Computed values

A Ru substitutional on Cd in zinc-blende CdTe was studied in r2SCAN+rVV10, where its closest ruthenium–tellurium distance, charge state -1 equals 2.67 Å and its displacement of Ru from the lattice site in charge state -1 equals 0.06 Å.
Within hybrid DFT (HSE06), Ru on Bi's site in rhombohedral Bi2Te3 (space group R-3m) is found to have a closest ruthenium–tellurium distance, charge state 0 of 2.70 Å, a displacement of Ru from the lattice site in charge state 0 of 0.33 Å, a closest ruthenium–tellurium distance, charge state -1 of 2.68 Å and a displacement of Ru from the lattice site in charge state -1 of 0.31 Å.